Computed values

crystal  symmetry  case  method  remark  E_surf [J/m^2]
Ba4N2HBr(11-20)  R-3m  thickness t = 4.0 Å  PET-OMAD-S (machine-learned potential)  -  0.25
GaCuZr(110)  F-43m  thickness t = 12.5 Å  MS-B86bl  doubtful: it includes the strain energy of another functional's geometry  1.97
double perovskite ScSr2SbO6(010)  P2_1/c  thickness t = 11.4 Å  r2SCAN+rVV10  -  1.71
CuAgScY(110)  P4mm  thickness t = 9.5 Å  r2SCAN meta-GGA  -  1.15
TlCu3Se2  C2/m  (100) surface, 13.8 Å film  r2SCAN meta-GGA  -  0.45
Ta2W3Mo4  P-3m1  (11-20) surface, 8.9 Å film  r2SCAN+SOC  doubtful: it includes the strain energy of another functional's geometry  3.21
ScY3C2Se2(11-20)  P3m1  thickness t = 7.3 Å  HSE06 hybrid DFT  -  1.27
NaO2Cl  C2/c  (110) surface, 12.9 Å film  HSE06 hybrid DFT  -  0.11
ZrS  P4/nmm  (100) surface, 5.4 Å film  r2SCAN meta-GGA  doubtful: the cell's symmetry or starting geometry may have kept it from a lower structure  1.40
KRb2At3(11-20)  P-3m1  thickness t = 10.4 Å  rev-vdW-DF2  doubtful: it includes the strain energy of another functional's geometry  0.22
La2Mg6Ge3(10-10)  P-62m  thickness t = 7.1 Å  r2SCAN+SOC  doubtful: it includes the strain energy of another functional's geometry  0.98
PdNbTi2(110)  P4/mmm  thickness t = 6.7 Å  r2SCAN+SOC  doubtful: it includes the strain energy of another functional's geometry  2.13
Sb2Se3  P21/m  (010) surface, 8.0 Å film  r2SCAN meta-GGA  -  0.14
Sn3InAu6(110)  Cmc2_1  thickness t = 13.9 Å  HSE06 hybrid DFT  doubtful: it includes the strain energy of another functional's geometry  0.46
Ag3Zr4(100)  I4/mmm  thickness t = 5.0 Å  r2SCAN meta-GGA  -  1.75
GaNiPtSc(11-20)  P-6m2  thickness t = 6.2 Å  BEEF-vdW  doubtful: it includes the strain energy of another functional's geometry  1.43
ordered Cd0.5Zn0.5Se(11-20)  R3m  thickness t = 10.3 Å  DFT (PBEsol)  -  0.32
AlNiCoRu(100)  I-4m2  thickness t = 3.6 Å  MACE-MPA-0 (machine-learned potential)  -  2.19
TiCs2F6(110)  Fm-3m  thickness t = 12.7 Å  HISS+SOC  doubtful: it includes the strain energy of another functional's geometry  0.12
Au2Mg4Ca(001)  P4_2/mnm  thickness t = 6.7 Å  HSE06 hybrid DFT  doubtful: it includes the strain energy of another functional's geometry  0.90
HgGd(110)  Pm-3m  thickness t = 7.8 Å  DFT (PBEsol)  -  0.95
ordered PbS0.5Te0.5(11-20)  R3m  thickness t = 8.5 Å  HISS  doubtful: it includes the strain energy of another functional's geometry  0.24
BiCu3S4(010)  Pmn2_1  thickness t = 13.0 Å  r2SCAN meta-GGA  -  0.29
ordered Hf0.5Zr0.5Cu3(11-20)  R-3  thickness t = 3.7 Å  r2SCAN+D3(BJ)-ATM  doubtful: it includes the strain energy of another functional's geometry  2.23
CdAg2SiTe4(100)  I-42m  thickness t = 15.7 Å  r2SCAN meta-GGA  -  0.46
MoTaB(001)  Cmcm  thickness t = 6.3 Å  DFT (PBEsol)  -  3.73
MoTa5(10-10)  P-3m1  thickness t = 8.0 Å  PET-OMat-S (machine-learned potential)  -  2.65
FeF2(110)  C2/m  thickness t = 3.7 Å  WC  not the ground state; doubtful: it includes the strain energy of another functional's geometry  0.42
Al2Ag2Ba(100)  P4/nmm  thickness t = 9.2 Å  r2SCAN meta-GGA  -  0.79
Zn2NiSc3(100)  Cmmm  thickness t = 11.6 Å  HSE06 hybrid DFT  doubtful: it includes the strain energy of another functional's geometry  1.28
Al3RhRu2(10-10)  P-3m1  thickness t = 7.3 Å  PET-OMat-S (machine-learned potential)  -  2.51
InZn2AuLa(100)  I-4m2  thickness t = 4.4 Å  r2SCAN+D4+SOC  doubtful: it includes the strain energy of another functional's geometry  1.08